Task: estimate the DFT (r2SCAN) result for the (010) surface of CsLaMnSe3 [Cmcm].
Answer: adsorption energy of H by r2SCAN 0.75 eV, adsorption energy of N by r2SCAN 2.49 eV and adsorption energy of H less that of N by r2SCAN -1.74 eV